Calculated properties

## antimony oxybromide [P4/nmm]
DFT (r2SCAN) results
remark: without LO-TO splitting
highest phonon wavenumber at q = 0 (without LO–TO splitting): 485 cm-1

## CaSb2SnO6 [R3]
DFT-PBEsol results
remark: without LO-TO splitting
highest phonon wavenumber at q = 0 (without LO–TO splitting): 660 cm-1